## MoPd2 [I4/mmm], neutral Pd vacancy, 27-atom cell
r2SCAN results
average nearest-neighbor outward relaxation at the defect site: -0.025 angstrom
displacement d_max of the most displaced host atom: 0.079 angstrom

## Ca2Pd3Sn2 [R3m, no. 160], neutral vacant calcium site (13-fold site), 28-atom cell
PBEsol results
remark: doubtful: the cell, or its vacuum, may be too small for this result
average nearest-neighbor outward relaxation at the defect site: -0.289 angstrom
displacement d_max of the most displaced host atom: 1.049 angstrom

## Mg2CdTeO6 [R3], neutral Te vacancy, 40-atom cell
r2SCAN results
average nearest-neighbor outward relaxation at the defect site: 0.318 angstrom
displacement d_max of the most displaced host atom: 0.430 angstrom

## Hf3Zr3CN5 [P3m1], neutral N vacancy (site 5 of 5), 36-atom cell
r2SCAN results
average nearest-neighbor outward relaxation at the defect site: 0.056 angstrom
displacement d_max of the most displaced host atom: 0.078 angstrom

## FeTa2O6 [C2/m, no. 12], neutral vacant oxygen site (next to 1 Ta), 36-atom cell
PBEsol results
average nearest-neighbor outward relaxation at the defect site: 0.045 angstrom
displacement d_max of the most displaced host atom: 0.486 angstrom

## Sn3Ge7Si6 [Cm, no. 8], neutral silicon-on-germanium antisite (site 1 of 7), 48-atom cell
r2SCAN results
average nearest-neighbor outward relaxation at the defect site: -0.038 angstrom
displacement d_max of the most displaced host atom: 0.039 angstrom

## Y3CoNi2 [P4/mmm, no. 123], neutral cobalt-on-yttrium antisite (next to 8 Ni), 24-atom cell
PBEsol results
average nearest-neighbor outward relaxation at the defect site: -0.394 angstrom
displacement d_max of the most displaced host atom: 0.394 angstrom

## Mg3Ni4P4 [C2/m, no. 12], neutral vacant magnesium site (6-fold site), 33-atom cell
r2SCAN results
average nearest-neighbor outward relaxation at the defect site: -0.040 angstrom
displacement d_max of the most displaced host atom: 0.061 angstrom

## CdSb2O6 [P-31m, no. 162], neutral vacant antimony site, 27-atom cell
PBEsol results
average nearest-neighbor outward relaxation at the defect site: -0.054 angstrom
displacement d_max of the most displaced host atom: 0.313 angstrom

## Ti4CoCu3 [I4mm, no. 107], neutral vacant titanium site (site 1 of 3), 32-atom cell
r2SCAN results
average nearest-neighbor outward relaxation at the defect site: -0.092 angstrom
displacement d_max of the most displaced host atom: 0.313 angstrom

## ZrTiPd2Cu2Al2 [P-4m2, no. 115], neutral copper-on-palladium antisite, 32-atom cell
r2SCAN results
average nearest-neighbor outward relaxation at the defect site: -0.014 angstrom
displacement d_max of the most displaced host atom: 0.051 angstrom

## NbWMo2Se8 [Cm, no. 8], neutral selenium-on-molybdenum antisite (site 2 of 2), 24-atom cell
r2SCAN+rVV10 results
average nearest-neighbor outward relaxation at the defect site: 0.108 angstrom
displacement d_max of the most displaced host atom: 0.185 angstrom